KLaFe2O6 in P4/mmm, Co substituting for Fe, 1 in 8; HSE06 hybrid DFT; electronic density of states near the Fermi level (within about 0.4 eV): 0.076 states/eV per atom; spin polarisation near the Fermi level: 99.33 %; total spin moment ms of the cell: 29 Bohr magnetons; highest spin moment of any atom: 3.622 Bohr magnetons
Mg6Sc11MnSi12 in Amm2; DFT (PBEsol); electronic density of states near the Fermi level (within about 0.4 eV): 0.454 states/eV per atom; spin polarisation near the Fermi level: 4.07 %; highest spin moment of any atom: 3.216 Bohr magnetons